VASP (PBEsol) gives the B-doped Cu Σ5(100) twist grain boundary an interface separation work (W_sep) of 3.30 J m-2, an energy of segregation of -1.80 eV per solute, a segregation energy of the least favorably bound solute of -1.80 eV and a GB expansion δz of 0.427 Å.
PBEsol rigid separation predicts that the NbC electrode on the HfO₂/SiO₂ bilayer (2.15 nm/0.4 nm) with 1 aluminum and 2 zirconium atoms at the cap plane, 3 O-plane and 4 contact-plane sites unoccupied, and 2 nitrogen atom(s) at the second plane has an interface separation work (W_sep) of 8.22 J m-2.
PBEsol gives TiC-gated stack of 1.8-nm-thick HfO₂ on 0.7-nm-thick SiO₂ with 3 atoms removed from the oxygen plane and 4 from the contact plane an interface separation work (W_sep) of 9.09 J m-2.
PBEsol rigid separation predicts that ZrN on 1.8 nm HfO2 and 0.7 nm SiO2, cap plane with 1 Zr, oxygen plane with 3 vacant, contact plane with 4 vacant, second plane with 1 C has an interface separation work (W_sep) of 8.75 J m-2.
PBEsol rigid separation predicts that MoC/2.3-nm HfO₂/0.4-nm SiO₂ with 1 cap-plane Sc, 3 oxygen-plane N and 2 contact-plane Re atoms has an interface separation work (W_sep) of 7.29 J m-2.
PBE gives type-A NiSi₂ on silicon doped at 3 × 10²⁰ cm⁻³ with iridium first at the interface and aluminum occupying 1/3 of the sites in plane 0 an interface separation work (W_sep) of 2.30 J m-2.
PBEsol predicts that the Rh contact to InP(110) with 2 monolayers of interfacial MgS has an interface separation work (W_sep) of 1.33 J m-2.
Our DFT code (PBE) predicts that the Ir Σ5(210) grain boundary co-doped with B and Hf has an interface separation work (W_sep) of 4.78 J m-2, an energy of segregation of -1.37 eV per solute and an embrittlement potency of -0.175 eV per solute.
Our DFT code (PBE) predicts that the type-B CoSi₂/Si interface with 1/3 ML P in plane 2 and a doping concentration of 3 × 10²⁰ cm⁻³ has an interface separation work (W_sep) of 2.61 J m-2, a Fermi-level penetration into the slab's own bands of 0.00 eV, a log10 of ρc for the n-type contact of -9.34 Ω cm² and a log₁₀ ρc (p-type) of -8.55 Ω cm².
PBE predicts that the WC–HfO₂–SiO₂ trilayer (HfO₂ thickness 2.3 nm, SiO₂ thickness 0.5 nm, cap-plane Y count 1, O-plane C count 2) has an interface separation work (W_sep) of 6.98 J m-2.
PBEsol gives the Al contact to InP(110) with 2 monolayers of interfacial MgS an interface separation work (W_sep) of 1.23 J m-2 and a pinning factor S of 0.48.
PBEsol gives the Pt/BaZrO₃ stack at a strain of −2% with BO₂ termination, Ti in the oxide's near-surface region and Ir inserted between metal and oxide an interface separation work (W_sep) of 3.54 J m-2.
PBEsol gives Zr₃Si₅/Si (1/3 Al in plane 1, doping 2.5 × 10²⁰ cm⁻³) an interface separation work (W_sep) of 2.67 J m-2 and a Fermi-level penetration into the slab's own bands of 0.00 eV.
Our DFT code (PBE) predicts that a Σ7(213̄0) ruthenium bicrystal with B solute at the interface has an interface separation work (W_sep) of 5.17 J m-2, an embrittlement potency of -0.401 eV per solute, a segregation energy of the least favorably bound solute of -2.14 eV and a GB expansion δz of 0.377 Å.
PBE gives the TaC–HfO₂–SiO₂ heterostructure with 2.1 nm of HfO₂, 0.5 nm of SiO₂, an oxygen plane hosting 3 N and a contact plane hosting 3 Ru an interface separation work (W_sep) of 5.46 J m-2.
PBE predicts that the B-segregated Σ3(111) GB in Mo has an interface separation work (W_sep) of 4.55 J m-2, an energy of segregation of -2.60 eV per solute, an embrittlement potency of -0.933 eV per solute and a segregation energy of the least favorably bound solute of -2.60 eV.
Our DFT code (PBEsol) predicts that Au on BO2-ended BaZrO3 at +0% strain, with Ca in its skin, Ru first has an interface separation work (W_sep) of 3.23 J m-2.
VASP (PBEsol) gives the (101̄2) twin boundary in Ru with co-segregated Al and Si an interface separation work (W_sep) of 5.86 J m-2, an embrittlement potency of 0.489 eV per solute and a GB expansion δz of 0.738 Å.
PBEsol gives Hf3Si5 on Si, 2/3 Ga in plane 2, doped to 3 × 10²⁰ cm⁻³ an interface separation work (W_sep) of 2.75 J m-2.
PBE predicts that TaN on 1.8 nm HfO2 and 0.7 nm SiO2, oxygen plane with 3 N has an interface separation work (W_sep) of 6.92 J m-2.
PBE gives Cu Σ5(310) with Zr an interface separation work (W_sep) of 3.25 J m-2, an embrittlement potency of -1.30 eV per solute, a segregation energy of the least favorably bound solute of -1.80 eV and a GB expansion δz of 1.11 Å.
PBE predicts that Au Σ5(210) with two Ca has an interface separation work (W_sep) of 1.63 J m-2, an energy of segregation of -0.789 eV per solute, a segregation energy of the least favorably bound solute of -0.592 eV and a GB expansion δz of 1.74 Å.